crystal; system; theory; shortest Co-Rh distance from the solute [Å]; Bader charge of the Co solute [e]; Hirshfeld magnetic moment of the Co solute [μB]; Voronoi volume of the Co solute [Å³]
Co solute at the Σ5(310)[001] STGB in fcc Rh; energetically preferred site, 0.91 nm² of boundary area per solute atom; DFT-r2SCAN; 2.40; 0.46; 2.13; 13.6